Calculated properties

Rb₂CaF₄ (I4/mmm, no. 139) / DFT-HSE06 / computed smallest direct gap: 8.08 eV / computed SOC-corrected band gap: 8.05 eV
VWCr₃ (Cmcm, no. 63) / DFT-r2SCAN (remark: metallic, and in good metals electrons carry most of the heat) / Pugh ratio (K/G): 1.50 / speed of longitudinal sound waves: 5.61 km/s / transverse sound velocity: 3.33 km/s / Debye velocity: 3.69 km/s / Debye temp.: 465 K / theoretical minimum κ_L: 1.2 W m-1 K-1
Bi₂SnSe₄ (R3̄m, no. 166) / r2SCAN+rVV10 / G-modulus: 22.5 GPa / Young's modulus: 56.3 GPa / Poisson's ratio: 0.25 / ρ_calc: 7.11 g/cm^3 / modulus of hydrostatic compression: 35.0 GPa / universal anisotropy index A^U: 1.4
Rh₄Zn₃Ge (I4/mmm, no. 139) / DFT-r2SCAN / mean atomic volume: 13.3 Å3/atom